{"compound": "Cu1 O8 S2 Sb1", "space_group": "Pm", "system": "(001) plane strained biaxially by -2.4%, remaining dimensions unchanged", "method": "DFT (PBEsol)", "mean distance to the nearest neighbour [Å]": 1.577, "shortest distance from Cu to its first shell of neighbours [Å]": 1.942, "longest distance from Cu to its first shell of neighbours [Å]": 1.987}
{"compound": "Co7 Ge3 Si3 Ti4", "space_group": "R3m", "system": "(0001) plane strained biaxially by -3%, remaining dimensions unchanged", "method": "r2SCAN meta-GGA", "mean distance to the nearest neighbour [Å]": 2.330, "shortest distance from Co to its first shell of neighbours [Å]": 2.228, "longest distance from Co to its first shell of neighbours [Å]": 2.664}
{"compound": "Cl1 Cu2 N1", "space_group": "C2", "system": "same cell size and shape as Cu2NBr", "method": "DFT (PBEsol)", "mean distance to the nearest neighbour [Å]": 1.951, "mean distance from the Cl site to its 2 nearest neighbours [Å]": 2.274}
{"compound": "Cu2 Pd1 Sn1", "space_group": "P2_1/m", "system": "(001) plane strained biaxially by +1%, remaining dimensions unchanged", "method": "r2SCAN meta-GGA", "mean distance to the nearest neighbour [Å]": 2.632, "shortest distance from Pd to its first shell of neighbours [Å]": 2.726, "longest distance from Pd to its first shell of neighbours [Å]": 2.910}
{"compound": "Ba1 N2 Si1", "space_group": "Cmce", "system": "uniaxial [010] strain of +2%, laterally clamped", "method": "DFT (PBE)", "mean distance to the nearest neighbour [Å]": 2.023, "shortest distance from N to its first shell of neighbours [Å]": 1.735, "longest distance from N to its first shell of neighbours [Å]": 1.799}
{"compound": "Lu2YAlO6", "space_group": "I4/m", "system": "on the lattice of Lu2ScAlO6", "method": "DFT (PBEsol)", "mean distance to the nearest neighbour [Å]": 1.931, "mean distance from the Y site to its 6 nearest neighbours [Å]": 2.104}
{"compound": "MoS3", "system": "sheet", "method": "DFT (PBEsol)", "mean distance to the nearest neighbour [Å]": 2.189, "height between the outermost atoms [Å]": 6.150, "lattice constant a [Å]": 4.448, "lattice constant b [Å]": 7.541, "mean distance from the S site to its first shell of neighbours [Å]": 2.264}
{"compound": "Cd3 Mg3 Se1 Te5", "space_group": "P3m1", "system": "+4.5% shear, axes [11-20] and [1-100]", "method": "DFT (PBE)", "mean distance to the nearest neighbour [Å]": 2.785, "shortest distance from Cd to its first shell of neighbours [Å]": 2.691, "longest distance from Cd to its first shell of neighbours [Å]": 2.868}
{"compound": "Fe1 O1", "space_group": "P4_2/mmc", "system": "same cell size and shape as CuO", "method": "DFT (PBE)", "mean distance to the nearest neighbour [Å]": 1.960, "mean distance from the Fe site to its 4 nearest neighbours [Å]": 1.960}
{"compound": "ordered Ba0.5Sr0.5TiO3", "space_group": "Pmm2", "system": "uniaxial [001] strain of +2.4%, laterally clamped", "method": "r2SCAN meta-GGA", "mean distance to the nearest neighbour [Å]": 2.067, "shortest distance from O to its first shell of neighbours [Å]": 1.864, "longest distance from O to its first shell of neighbours [Å]": 2.171}
{"compound": "ordered ZnSe0.4Te0.6", "space_group": "I-4m2", "system": "uniaxial [001] strain of +3%, laterally clamped", "method": "DFT (PBE)", "mean distance to the nearest neighbour [Å]": 2.604, "shortest distance from Se to its first shell of neighbours [Å]": 2.555, "longest distance from Se to its first shell of neighbours [Å]": 2.555}
{"compound": "S4 Sn1 Zr1", "space_group": "Cmmm", "system": "same cell size and shape as VSnS4", "method": "DFT (PBEsol)", "mean distance to the nearest neighbour [Å]": 2.437, "mean distance from the Zr site to its 6 nearest neighbours [Å]": 2.444}
{"compound": "Al3 Cu3 Mo1 Nb1", "space_group": "Pm", "system": "+3% shear, axes [100] and [010]", "method": "DFT (PBE)", "mean distance to the nearest neighbour [Å]": 2.633, "shortest distance from Cu to its first shell of neighbours [Å]": 2.571, "longest distance from Cu to its first shell of neighbours [Å]": 2.939}
{"compound": "Mg1 O2 Sn1", "space_group": "P4/nmm", "system": "same cell size and shape as CdSnO2", "method": "rev-vdW-DF2", "mean distance to the nearest neighbour [Å]": 2.206, "mean distance from the Mg site to its 4 nearest neighbours [Å]": 2.087}
{"compound": "CaFeSi2O6 hedenbergite", "system": "uniaxial [001] strain of -2.25%, laterally clamped", "method": "r2SCAN meta-GGA", "mean distance to the nearest neighbour [Å]": 1.730, "shortest distance from Si to its first shell of neighbours [Å]": 1.588, "longest distance from Si to its first shell of neighbours [Å]": 1.679}
{"compound": "PdAu4Cu3Sn4", "space_group": "C2/m", "system": "+1.6% uniaxial strain along [010], other dimensions held", "method": "DFT (PBE)", "mean distance to the nearest neighbour [Å]": 2.752, "shortest distance from Cu to its first shell of neighbours [Å]": 2.693, "longest distance from Cu to its first shell of neighbours [Å]": 2.999}